First-principles data

According to AM05, a Se(As) center in Ga5In2As2Sb5 (Imm2, no. 44) (1-in-4 replacement) (remark: doubtful: it includes the strain energy of another functional's geometry) has an energy of substitution of -0.10 eV. At the r²SCAN level, Zn substituting for In in InAl4BAs6 (P3m1) (1 in 4) shows an energy of substitution of -0.15 eV. According to MACE-MPA-0 (machine-learned potential), a Pt(Si) center in A15 Nb3Si (Pm-3n, no. 223) (1-in-8 replacement) has an energy of substitution of -0.13 eV. At the optB88-vdW level, a Sr(Ca) center in Pd4MgCa2Sb3 (P-4m2, no. 115) (1-in-8 replacement) (remark: doubtful: it includes the strain energy of another functional's geometry) shows an energy of substitution of -0.25 eV. According to LDA, a Sb(S) center (site 2 of 3) in Ga8Te5S3 (P3m1, no. 156) (1-in-9 replacement) (remark: doubtful: it includes the strain energy of another functional's geometry) has an energy of substitution of 1.31 eV. At the r2SCAN+D3(BJ)-ATM level, a Zn(In) center (site 1 of 2) in In2HgCu2S5 (P1, no. 1) (1-in-8 replacement) shows an energy of substitution of 0.05 eV. At the HSE06 level, a Ga(Si) center (5-fold site) in Cu4AuLa2Si3 (C222, no. 21) (1-in-9 replacement) (remark: doubtful: it includes the strain energy of another functional's geometry) shows an energy of substitution of 0.31 eV. At the r²SCAN level, Fe substituting for Cr in MoCr4Pt (F-43m) (1 in 16) (remark: doubtful) shows an energy of substitution of 0.09 eV.